At the LAK on r2SCAN geometries level, a Zn atom (bonded to 5 O at 1.96 to 2.34 Å) in a-In-Zn-O (cation ratio In:Zn = 1:3) (undefected host, quenched structure no. 4) (remark: such values missed their lab check; a learned potential made the glass) shows a quadrupole coupling C_Q of ⁶⁷Zn of -14.4 MHz.